According to mBEEF, Bi on the Sn site (Bi_Sn) (site 1 of 2) in Ge4Sn (Cm, no. 8) (1 of 6 replaced) has an average DOS within approximately ±0.4 eV of the Fermi level of 0.150 states/eV per atom.

According to BEEF-vdW, CuGe3Sr (Fmm2, no. 42) has an average DOS within approximately ±0.4 eV of the Fermi level of 0.275 states/eV per atom.